crystal  case  method  remark  work function of the surface without the monolayer [eV]
pristine (111) facet of Al  ordered monolayer of the phosphonic acid C12H11O3P (R-PO(OH)2 → RPO3H* + ½ H2, R = biphenyl-4-yl), 3.63 molecules per nm², 1 per cell  BEEF-vdW on rev-vdW-DF2 geometries  not checked against measurements  4.29
adsorbate-free θ-phase TaN(0001) with Ta as the top layer  ordered monolayer of the carboxylic acid C9H18O2 (R-COOH → RCOO* + ½ H2, R = octyl), 4.48 molecules per nm², 1 per cell  rev-vdW-DF2  not checked against measurements  5.31
bare WC(0001), ending in W  ordered monolayer of the carboxylic acid C13H26O2 (R-COOH → RCOO* + ½ H2, R = dodecyl), 3.9 molecules per nm², 2 per cell  r2SCAN+rVV10 on rev-vdW-DF2 geometries  not checked against measurements  5.15